First-principles data

Calculations on monoclinic Mg2Si2AsP3 (C2) with HSE06 hybrid DFT yield a computed energy gap of 1.93 eV.